DFT results

vdW-DF3-opt1 gives Hf₅Pd in P4/mmm, No. 123 an E_f of -0.23 eV/atom.
PET-OMat-S (machine-learned potential) gives V₆GeAs in Pm-3, No. 200 an E_f of -0.38 eV/atom.
HSE06 predicts that BeAgAuGeS₄ in I-4, No. 82 has an E_f of -0.40 eV/atom.
LDA gives stannite Cu2CdSiTe4 in I-42m (remark: doubtful: it includes the strain energy of another functional's geometry) an E_f of -0.08 eV/atom.
PBEsol predicts that NbGaBr₆ in R-3, No. 148 has an E_f of -0.92 eV/atom.
LAK gives MgAl₂Si₂ in P-3m1, No. 164 an E_f of 0.04 eV/atom.
r²SCAN gives Mg₂Pd₃As in R-3m, No. 166 an E_f of -0.59 eV/atom.
HSE06 predicts that LaCuO₃ in Ama2, No. 40 has an E_f of -2.04 eV/atom.
BEEF-vdW predicts that Rb₂NaLiBr₄ in P4mm, No. 99 has an E_f of -1.82 eV/atom.
LDA gives ordered Sc₀.₅In₀.₅N in Pmm2, No. 25 (remark: doubtful: it includes the strain energy of another functional's geometry) an E_f of -1.12 eV/atom.
WC predicts that PbHg2TeSSe in P21 (remark: doubtful: it includes the strain energy of another functional's geometry) has an E_f of -0.26 eV/atom.
LDA gives CaPtGeSi₂ in I4mm, No. 107 an E_f of -0.69 eV/atom.
WC predicts that HfTi₂Pt₄Bi₄ in I-42m, No. 121 (remark: doubtful: it includes the strain energy of another functional's geometry) has an E_f of -0.45 eV/atom.
optB88-vdW gives Ti3Au in I4/mmm (remark: doubtful: it includes the strain energy of another functional's geometry) an E_f of -0.28 eV/atom.
PET-OMAD-S (machine-learned potential) gives A15 Mo₃Sn an E_f of 0.02 eV/atom.
PET-OMat-S (machine-learned potential) gives Ag₃InSb₂ in I4/mmm, No. 139 an E_f of 0.12 eV/atom.
PBEsol gives ScGeNO₂ in Imma, No. 74 an E_f of -1.77 eV/atom.
PBEsol gives GaVO₄ in Fd-3m, No. 227 an E_f of -2.05 eV/atom.
PBEsol gives Au₂SiSb in R-3m, No. 166 an E_f of 0.00 eV/atom.
HSE06 predicts that CrVCoSi in F-43m, No. 216 (remark: doubtful: it includes the strain energy of another functional's geometry) has an E_f of -0.18 eV/atom.
HSE06 predicts that Sr₂AgZn in P4/mmm, No. 123 (remark: doubtful: it includes the strain energy of another functional's geometry) has an E_f of -0.17 eV/atom.
mBEEF predicts that BaSr₅O₆ in P-62m, No. 189 has an E_f of -2.86 eV/atom.
r²SCAN predicts that Zr₂GaP in Cmcm, No. 63 has an E_f of -1.15 eV/atom.
r²SCAN gives CsCaAs in P4/nmm, No. 129 an E_f of -1.07 eV/atom.